DFT results

Crystal	Space group	Case	Theory	Remark	Result	experiment
rock-salt ScN	Fm-3m	-	GGA-PBE	doubtful	polycrystalline longitudinal sound velocity 9.719 km/s; transverse sound velocity v_t of the polycrystalline aggregate 5.987 km/s; θ_D from the mean sound velocity 872.0 K	Debye temperature 721 K
monoclinic ordered Ge0.25Si0.75O2	P2/m	-	GGA-PBE	-	average volume per atom 8.5 Å³ per atom	-
(111) Cu3Au-type Pt3Mn surface	-	film thickness 6.7 Å	GGA-PBEsol	-	WF 5.39 eV	-
rhombohedral BiSc3O6	R3	neutral vacancy on the Sc sublattice (site 2 of 3), 40-atom supercell	PW91	-	total spin magnetic moment of the cell 0.994 μ_B; largest local magnetic moment (spin contribution) 0.167 μ_B	-
rhombohedral Bi2AgIrLu2	R3m	neutral vacancy on the Bi sublattice (4-fold site), supercell size: 24 atoms, reference: pure elements	PET-OMat-S (machine-learned potential)	-	defect formation enthalpy ΔH_f 2.72 eV	-
triclinic In4NPAs2	P1	substitutional Ge impurity at the N site, site fraction 1/4	MACE-MPA-0 (machine-learned potential)	-	substitution energy E_sub -0.52 eV	-
Au2As3	C2/m	-	PET-OMat-S (machine-learned potential)	-	E_f -0.03 eV/atom	-
(001) TiSi2-type titanium digermanide surface	-	film thickness 11.0 Å	GGA-PBE	-	avg. NN distance r_NN 2.640 Å; film thickness measured between the outermost atomic centers 9.092 Å; minimum atomic pair distance r_min 2.583 Å	-
cubic MoTi	Pm-3m	substitutional Mn impurity at the Mo site, site fraction 1/16	GGA-PBEsol	-	density of states within about 0.4 eV of the Fermi energy 1.422 states/eV per atom; spin polarization near the Fermi level -2.76 %; total spin magnetic moment of the cell 1.056 μ_B; largest local magnetic moment (spin contribution) 1.063 μ_B	-
monoclinic AlGa2Li3S6	C2/m	-	WC	doubtful	directionally averaged hole effective mass (harmonic mean) 0.581 m_e	-
LaY2ScO6	R3	-	AM05	-	E_f -3.54 eV/atom	-
Hf3Se5Te	-	two-dimensional structure	GGA-PBE	-	lattice parameter a 3.819 Å; lattice parameter b 10.05 Å; avg. NN distance r_NN 2.700 Å; separation of the outermost nuclei along the surface normal 3.460 Å; average bond length from Te to its 3 closest atoms 2.904 Å	-